DFT results

[r2SCAN] NbMoAl6 (C2/m), (010) surface, 9.7 Å film: surface energy γ = 1.93 J/m2
[r2SCAN] HgMgS2 (Cm, #8), (010) surface plane, 10.3 Å film: surface energy γ = 0.45 J/m2
[WC] AlCr2Fe (F-43m, #216), (110) surface plane, 8.0 Å film (remark: doubtful: it includes the strain energy of another functional's geometry): surface energy γ = 2.56 J/m2
[LDA] MoIr3Al2 (P4/mmm), (110) surface, 4.1 Å film (remark: doubtful: it includes the strain energy of another functional's geometry): surface energy γ = 2.98 J/m2
[PBEsol] Al3CoCu (R3m, #160), (11-20) surface plane, 8.2 Å film: surface energy γ = 1.34 J/m2
[HISS] Ba4SbTe2Br (I4/mmm), (100) surface, 3.4 Å film (remark: doubtful: it includes the strain energy of another functional's geometry): surface energy γ = 0.34 J/m2
[HSE06] LaPd4Sn6 (I-42m, #121), (001) surface plane, 5.0 Å film (remark: doubtful: it includes the strain energy of another functional's geometry): surface energy γ = 0.76 J/m2
[sX-LDA] Ca2MgO3 (P-3m1), (11-20) surface, 9.7 Å film (remark: doubtful: it includes the strain energy of another functional's geometry): surface energy γ = 1.72 J/m2